Simulation summary

a symmetry test for piezoelectricity gives K2MnBr5 in #63 a largest ratio of the squared effective piezoelectric coefficient e31,f to the absolute permittivity of 0.0 GPa, a piezoelectric d coefficient for hydrostatic loading of 0.0 pC/N, a max. piezoelectric shear coefficient d_shear of 0.0 pC/N and a largest squared coupling factor of the thickness-shear mode of 0.0 %.
a symmetry test for piezoelectricity predicts that rutile TiO2 in #136 has a largest ratio of the squared effective piezoelectric coefficient e31,f to the absolute permittivity of 0.0 GPa, a piezoelectric d coefficient for hydrostatic loading of 0.0 pC/N, a max. piezoelectric shear coefficient d_shear of 0.0 pC/N and a largest squared coupling factor of the thickness-shear mode of 0.0 %.